Computed values

We ran r2SCAN+rVV10 on ZrNiCuSi2 (I-4m2) (+1.2% [100] uniaxial strain) and found that its electronic density of states near the Fermi level (within about 0.2 eV) is 0.262 states/eV per atom.